DFT results

With r²SCAN ΔSCF on r²SCAN+rVV10 geometries, we obtain for a surface Cu atom (bonded to 9 Cu, and to O of the adsorbate; level with the adsorbate-free surface's top heavy atom; one of 3 alike) beside intact adsorbed OCH3 on pristine copper (111) substrate (at a coverage of 1.14/nm²) a Cu 2p3/2 core-level binding energy (CLBE, Fermi-level reference, aligned to one measured peak) of 932.39 eV, a Cu 2p3/2 binding energy shift relative to the substrate peak of -0.42 eV, a Cu 2p3/2 CLS in the initial-state approximation, relative to the substrate peak of -0.39 eV and a final-state contribution to the Cu 2p3/2 core-level shift relative to the substrate peak of -0.03 eV.